Task: estimate the r²SCAN+rVV10 result for wurtzite AlN with Sr on 8.33% of the cation sites and Ge on 8.33% of the cation sites (stress-free, one quasi-random Al40Sr4Ge4N48 cell, lowest unconstrained path found for polarization reversal in 48 formula units).
Answer: transition-state cell volume normalized per cation site 22.57 Å³, lattice parameter ratio c/a of the transition-state structure 1.612 and calculated E_gap (at the transition state) 2.44 eV

Task: estimate the r²SCAN+rVV10 result for antipolar Pbca-ZrO2 with 6.25% of the host cations replaced by aluminum and 6.25% by vanadium (σ = 0, single SQS configuration, Zr28Al2V2O64).
Answer: cell volume normalised by the number of cation sites 32.77 Å³

Q: What does r²SCAN+rVV10 give for layered hexagonal ZnO with Sn donors on 2.08% of the cation sublattice and compensating metal-site vacancies on 2.08% of it, flat layers imposed (σ = 0, single SQS configuration, Zn46SnO48)?
A: The cell volume normalised by the number of cation sites is 22.54 Å³ and the c/a is 1.312.

Q: What does r²SCAN+rVV10 give for layered hexagonal (held flat) AlN with Ca on 8.33% of the cation sites and Zr on 8.33% of the cation sites (clamped to the wurtzite phase's (0001) plane at +3% biaxial strain, one quasi-random Al40Ca4Zr4N48 cell)?
A: The cell volume normalised by the number of cation sites is 20.81 Å³, the c/a is 1.334 and the mean in-plane stress (tensile positive) is -10.2 GPa.

Q: What does r²SCAN+rVV10 give for Hf0.5Zr0.5O2 (polar orthorhombic Pca2₁) doped with Tm on 12.5% of the cation sublattice and charge-balanced by vacancies on 3.12% of O sites (stress-free, single Hf14Zr14Tm4O62 special quasirandom structure, lowest-barrier path found without constraints for polarization reversal in 32 formula units) (remark: 4f levels left out)?
A: The transition-state cell volume normalized per cation site is 34.20 Å³ and the calculated E_gap (at the transition state) is 4.09 eV.

Q: What does r²SCAN+rVV10 give for zinc- and hafnium-codoped wurtzite GaN, with 16.7% and 16.7% of cation sites occupied, respectively ((0001) film, 0% biaxial strain, Ga32Zn8Hf8N48 SQS cell, homogeneous polarization switching via the h-BN-like structure)?
A: The transition-state cell volume normalized per cation site is 22.97 Å³, the lattice parameter ratio c/a of the transition-state structure is 1.533 and the calculated E_gap (at the transition state) is 1.74 eV.

Task: estimate the r²SCAN+rVV10 result for Mg/Hf co-substituted Al0.75Sc0.25N in the layered hexagonal phase, kept flat, with cation-site fractions of 8.33% and 8.33%, respectively (σ = 0, single SQS configuration, Al28Sc12Hf4Mg4N48).
Answer: cell volume normalised by the number of cation sites 22.34 Å³ and c/a 1.251

Q: What does r²SCAN+rVV10 give for w-ZnO:Ca with Ca at 25% of cation sites ((0001) film, +3% biaxial strain, one Zn36Ca12O48 SQS, lowest-barrier unconstrained switching path found, 48 f.u.)?
A: The transition-state cell volume normalized per cation site is 25.76 Å³, the lattice parameter ratio c/a of the transition-state structure is 1.422 and the calculated E_gap (at the transition state) is 1.90 eV.

Q: What does r²SCAN+rVV10 give for cubic rocksalt (B1) Al0.75Sc0.25N with magnesium and zirconium substituting 4.17% and 4.17% of the cations, respectively (σ = 0, single SQS configuration, Al32Sc12Zr2Mg2N48)?
A: The cell volume normalised by the number of cation sites is 18.67 Å³.

Q: What does r²SCAN+rVV10 give for ZrO2 (polar orthorhombic Pca2₁) doped with Zn on 3.12% of the cation sublattice and charge-balanced by vacancies on 1.56% of O sites (Zr31ZnO63 SQS (one configuration), (111) film strained biaxially by +2%, collective polarization reversal, anions crossing the cation planes, Pbcm-mediated)?
A: The transition-state cell volume normalized per cation site is 34.14 Å³ and the calculated E_gap (at the transition state) is 3.76 eV.

Task: estimate the r²SCAN+rVV10 result for polar orthorhombic (Pca21) HfO2 with uncompensated vacancies on 3.12% of the O sites ((111) film at 0% biaxial strain, Hf32O62 cell, uniform polarization reversal with the polar and spacer layers swapping roles) (remark: another path to the same state is lower).
Answer: transition-state cell volume normalized per cation site 34.55 Å³ and calculated E_gap (at the transition state) 1.76 eV

Task: estimate the r²SCAN+rVV10 result for Ca/Hf co-substituted AlN in the layered hexagonal phase, kept flat, with cation-site fractions of 8.33% and 8.33%, respectively (film constrained in plane to the (0001) net of the wurtzite phase, equibiaxial strain -1%, alloy modeled by one Al40Ca4Hf4N48 SQS).
Answer: cell volume normalised by the number of cation sites 20.06 Å³, c/a 1.453 and mean in-plane stress (tensile positive) -33.9 GPa

Q: What does r²SCAN+rVV10 give for calcium- and silicon-codoped wurtzite AlN, with 16.7% and 16.7% of cation sites occupied, respectively ((0001) film, -2% biaxial strain, Al32Ca8Si8N48 SQS cell, homogeneous polarization switching via the h-BN-like structure)?
A: The transition-state cell volume normalized per cation site is 21.37 Å³, the lattice parameter ratio c/a of the transition-state structure is 1.630 and the calculated E_gap (at the transition state) is 1.63 eV.

Task: estimate the r²SCAN+rVV10 result for Zn-Sn codoped zincblende GaN with 16.7% and 16.7% of the cations replaced, respectively (σ = 0, single SQS configuration, Ga32Zn8Sn8N48).
Answer: cell volume normalised by the number of cation sites 23.97 Å³

Q: What does r²SCAN+rVV10 give for zinc- and tungsten-codoped wurtzite GaN, with 12.5% and 4.17% of cation sites occupied, respectively (stress-free, single Ga40Zn6W2N48 special quasirandom structure, lowest-barrier path found without constraints for polarization reversal in 48 formula units)?
A: The transition-state cell volume normalized per cation site is 23.56 Å³, the lattice parameter ratio c/a of the transition-state structure is 1.639 and the calculated E_gap (at the transition state) is 1.36 eV.

Task: estimate the r²SCAN+rVV10 result for sphalerite-structure ZnS:Cd (25 at.% of cations) (σ = 0, single SQS configuration, Zn36Cd12S48).
Answer: cell volume normalised by the number of cation sites 41.27 Å³

Q: What does r²SCAN+rVV10 give for antipolar orthorhombic (Pbca) HfO2 doped with 6.25 cat.% La, charge-compensated by oxygen vacancies on 1.56% of the O sites (in-plane cell vectors of the polar phase's (001) plane scaled by 0% biaxial strain, own orientation of lowest energy, one special quasi-random Hf30La2O63 cell)?
A: The cell volume normalised by the number of cation sites is 33.71 Å³ and the mean in-plane stress (tensile positive) is 1.7 GPa.

Task: estimate the r²SCAN+rVV10 result for polar orthorhombic (Pca21) Hf0.5Zr0.5O2 with Ba on 3.12% of the cation sites and compensating vacancies on 1.56% of the O sites ((111) film at +1% biaxial strain, one quasi-random Zr16Hf15BaO63 cell, lowest unconstrained path found for polarization reversal in 32 formula units) (remark: the saddle is unconfirmed).
Answer: transition-state cell volume normalized per cation site 33.83 Å³ and calculated E_gap (at the transition state) 4.54 eV

Task: estimate the r²SCAN+rVV10 result for cubic rocksalt (B1) AlN with gallium and gadolinium substituting 12.5% and 12.5% of the cations, respectively (σ = 0, single SQS configuration, Al36Ga6Gd6N48).
Answer: cell volume normalised by the number of cation sites 18.86 Å³

Q: What does r²SCAN+rVV10 give for HfO2 (orthorhombic, Pca21, polar) with 6.25% of the anions replaced by S (free of stress, Hf32O60S4 per cell, coherent 180° polarization switching through the tetragonal (t) phase) (remark: the tetragonal structure is distorted)?
A: The transition-state cell volume normalized per cation site is 35.28 Å³ and the calculated E_gap (at the transition state) is 2.86 eV.

Task: estimate the r²SCAN+rVV10 result for layered hexagonal phase of GaN with a chromium cation fraction of 4.17%, constrained to stay flat (σ = 0, single SQS configuration, Ga46Cr2N48).
Answer: cell volume normalised by the number of cation sites 22.16 Å³, c/a 1.409 and total magnetic moment of the cell (spin only, ferromagnetic initialization) 6 μB

Task: estimate the r²SCAN+rVV10 result for antipolar orthorhombic (Pbca) Hf0.5Zr0.5O2 with Be on 3.12% of the cation sites and compensating vacancies on 1.56% of the O sites (clamped to the polar phase's (111) plane at 0% biaxial strain, in its own lowest orientation, one quasi-random Zr16Hf15BeO63 cell).
Answer: cell volume normalised by the number of cation sites 33.50 Å³ and mean in-plane stress (tensile positive) 1.8 GPa